Relaxed structures from a DFT study of the reaction F* + H* → HF(g) (recombinative desorption) at two neighbouring top atoms (Si-F and Si-H) on otherwise H-covered Si(111)

They can include metastable forms and reference structures, such as a clean host or a free molecule. Learned potentials proposed many of the starting structures, and made any amorphous part.

A slab (FH17Si72), relaxed in r2SCAN+rVV10 with the first 27 atoms held:
90
Lattice="11.5311 0 0 -5.7655 9.9862 0 0 0 27.5" pbc="T T F"
H 0 0 6
H 3.844 0 6
H 7.687 0 6
H -1.922 3.329 6
H 1.922 3.329 6
H 5.765 3.329 6
H -3.844 6.657 6
H 0 6.657 6
H 3.844 6.657 6
Si 0 0 7.49
Si 3.844 0 7.49
Si 7.687 0 7.49
Si -1.922 3.329 7.49
Si 1.922 3.329 7.49
Si 5.765 3.329 7.49
Si -3.844 6.657 7.49
Si 0 6.657 7.49
Si 3.844 6.657 7.49
Si 0 2.219 8.275
Si 3.844 2.219 8.275
Si 7.687 2.219 8.275
Si -1.922 5.548 8.275
Si 1.922 5.548 8.275
Si 5.766 5.548 8.275
Si -3.844 8.877 8.275
Si 0 8.877 8.275
Si 3.844 8.877 8.275
Si 0 2.218 10.624
Si 3.844 2.218 10.624
Si 7.688 2.219 10.624
Si -1.922 5.548 10.624
Si 1.922 5.548 10.624
Si 5.766 5.548 10.624
Si -3.843 8.876 10.624
Si 0 8.877 10.624
Si 3.844 8.876 10.624
Si 1.923 1.109 11.41
Si 5.766 1.109 11.41
Si 9.61 1.109 11.41
Si 0.001 4.438 11.409
Si 3.845 4.438 11.409
Si 7.688 4.438 11.41
Si -1.921 7.767 11.41
Si 1.923 7.767 11.409
Si 5.766 7.767 11.41
Si 1.923 1.108 13.763
Si 5.767 1.108 13.763
Si 9.611 1.108 13.763
Si 0 4.436 13.762
Si 3.846 4.436 13.761
Si 7.689 4.437 13.763
Si -1.922 7.766 13.763
Si 1.923 7.767 13.762
Si 5.768 7.766 13.763
Si 1.924 3.329 14.545
Si 0.003 6.655 14.544
Si 3.844 6.655 14.545
Si 7.689 -0.001 14.551
Si -1.921 3.327 14.55
Si 5.768 3.327 14.55
Si -3.842 6.656 14.551
Si -5.764 9.985 14.551
Si -1.92 9.985 14.551
Si -1.92 3.327 16.902
Si 1.923 3.319 16.899
Si 5.768 3.327 16.902
Si -3.842 6.655 16.903
Si -0.004 6.659 16.898
Si 3.852 6.659 16.898
Si -5.764 9.984 16.903
Si -1.92 9.984 16.903
Si 1.924 9.984 16.903
Si 1.924 5.546 17.639
Si 0 2.216 17.666
Si 3.848 2.216 17.665
Si 7.69 2.217 17.664
Si -1.921 5.544 17.666
Si 5.77 5.545 17.666
Si -3.841 8.874 17.665
Si 0.002 8.876 17.666
Si 3.846 8.876 17.666
H 0.001 2.214 19.161
H 3.847 2.214 19.16
H 7.691 2.218 19.16
H -1.92 5.546 19.161
H 5.77 5.546 19.161
H -3.841 8.875 19.16
H 0 8.873 19.161
H 3.849 8.874 19.161
F 1.923 5.545 19.257
